DFT results

Compound	Case	Functional	Remark	Result
amorphous Al2O3 capped with amorphous HfO2	O atom (bonded to 3 Al at 1.77 to 1.81 Å; 2.0 Å from the defect's centre; 3.0 Å into the amorphous Al2O3 from the interface) at an O vacancy (charge +2; 4.2 Å into the amorphous Al2O3 from the interface) in a stack	HSE06 ΔSCF	atoms' shifts narrowly missed their lab check; one small model of the interface; includes a wider rearrangement of the stack	O 1s BE shift (reference: mean peak position inside the amorphous Al2O3, defect absent) 1.60 eV
aqueous complexation reaction [Cu(NH2OH)2(H2O)4]2+ + NH2OH = [Cu(NH2OH)3(H2O)3]2+ + H2O	ligand, in any protonation state: hydroxylamine	PBE0-D3(BJ)/SMD//B3LYP-D4 with 12 explicit outer waters	the same calculation in ωB97M-V/SMD missed its lab check; the method's mean absolute error on like measurements is 3.3 log units	log10 of the stability constant at 25 °C 4.6